Computed values

Sc3SbSe2 (C2/c), (131) surface
functional: r2SCAN
adsorption energy of whole NH3 in r2SCAN: -1.05 eV

Cs2ZrO3 (Cmcm)
functional: G0W0 with the Bethe-Salpeter equation (from r2SCAN)
energy of the lowest direct exciton by G0W0 and the Bethe-Salpeter equation: 5.25 eV

SmMgPd (P6̄2m)
functional: r2SCAN
bulk modulus: 72 GPa

BiScSe₃ (P2₁/m), (102̄)-oriented surface
functional: r2SCAN+rVV10
surface energy: 0.45 J/m²